{"compound": "wurtzite indium(III) nitride", "space_group": "P6₃mc", "system": "indium-site nickel", "method": "r2SCAN", "nickel Bader net charge at a total defect charge of +3 [e]": 0.82, "nickel Bader net charge at a total defect charge of 0 [e]": 1.21}
{"compound": "3C-carborundum", "space_group": "F4̄3m", "system": "interstitial nickel atom", "method": "r2SCAN", "nickel Bader net charge at a total defect charge of +2 [e]": 0.33, "nickel Bader net charge at a total defect charge of +1 [e]": 0.11, "nickel Bader net charge at a total defect charge of 0 [e]": -0.05}